InGaZnO4 quenched into the amorphous state at 270 K ps⁻¹, O atom (bonded to 2 In and 2 Zn at 1.90 to 2.38 Å), no defects, quench #1 by HSE06 on r2SCAN geometries (remark: such values missed their lab check; a learned potential made the glass) → electric quadrupole coupling constant C_Q of the O-17 nucleus 3.36 MHz